Calculated properties

formula & space group & system & functional & remark & substitution energy [eV] \\
\hline
AlAg₂Ca₅ & Fmmm, no. 69 & substitutional silicon on the aluminum site, on 1 of 4 sublattice sites & PBEsol & - & -0.51 \\
Al₄Bi₂O₉ & Pbam, no. 55 & substitutional zirconium on the bismuth site, on 1 of 4 sublattice sites & r2SCAN & - & -3.34 \\
beta-Ga2Se3 & Cc & Ni substituting for Ga (site 2 of 2), 1 in 12 & HSE06 & - & 1.46 \\
MgLa2Al7 & P-4m2 & Si substituting for Al (site 2 of 5), 1 in 28 & WC & doubtful: it includes the strain energy of another functional's geometry & 0.38 \\